Within GGA-PBE, neutral Vac_B (site 1 of 4) in monoclinic WCrB8 (No. 12) (30-atom supercell) is found to have a mean outward shift of the defect site's first shell of neighbours of 0.042 Å and a largest shift of a host atom of 0.086 Å.
Within r²SCAN, neutral O_i in AlB2-type TaB2 (No. 191) (24-atom supercell) is found to have a density of states within about 0.4 eV of the Fermi level of 0.266 states/eV per atom.
Within GGA-PBEsol, the monoclinic IrCo(001) surface (No. 12) (d_slab = 4.3 Å) is found to have a work function of 5.38 eV.
Within rev-vdW-DF2, PtMoSe3Te (P3m1) is found to have a lattice constant a of 3.488 Å and a lattice constant c of 12.63 Å.